Calculated properties

Compound; System; Theory; Strongest force attracting the AlBr species back towards the surface [eV/Å]; Outward normal displacement Δz of AlBr at the force maximum [Å]; Polar ejection angle θ of AlBr at the moment of escape [deg]; Lateral KE of the ejected AlBr as it comes clear [eV]; Internal (rotational + vibrational) kinetic energy of the ejected AlBr as it comes clear [eV]; Slab kinetic energy as AlBr clears the surface [eV]
(111) surface of aluminum, initially bare, with 1.2 bromine atoms added per square nanometer; recoil ejection of AlBr from the surface, kick along the outward normal to the group AlBr as a whole, which has 6 Al-Al bonds to the surface and whose Al lies 2.37 Å below the highest atom, 0.83 nm² cell at 0 K, one trajectory after a recoil of 2.963 eV; r2SCAN molecular dynamics; 1.50; 1.65; 1; 0.00; 0.02; 0.14